{"formula": "manganese cobalt nickel germanide (MnCoNiGe)", "sg": "F-43m", "xc": "DFT (PBE)", "V/N [A^3/atom]": 12.1}
{"formula": "CdZnF4", "sg": "Cmmm", "case": "at 3 GPa", "xc": "DFT (PBEsol)", "V/N [A^3/atom]": 13.0}
{"formula": "Sn2Ge5Si", "sg": "Aem2", "xc": "PBE+D3", "V/N [A^3/atom]": 26.5}
{"formula": "palladium chromium oxide (PdCrO2)", "sg": "C2/m", "case": "-2.25% biaxial strain in the (010) plane", "xc": "MACE-MPA-0 (machine-learned potential)", "V/N [A^3/atom]": 11.7}
{"formula": "tantalum tungsten molybdenum selenide (TaWMo2Se8)", "sg": "Pmm2", "case": "+1.2% biaxial strain in the (010) plane", "xc": "PBE+D3(BJ)", "V/N [A^3/atom]": 20.5}
{"formula": "yttrium scandium gallium nitride (Y3Sc2GaN6)", "sg": "P3m1", "xc": "DFT (PBEsol)", "V/N [A^3/atom]": 12.4}
{"formula": "SnGe5Si2", "sg": "P3m1", "case": "P3m1 order with 10% unlike pairs", "xc": "GFN1-xTB (tight binding)", "V/N [A^3/atom]": 24.6}
{"formula": "Sn5S2Se3", "sg": "R-3m", "case": "-3% uniaxial strain along [100]", "xc": "r2SCAN meta-GGA", "V/N [A^3/atom]": 25.8}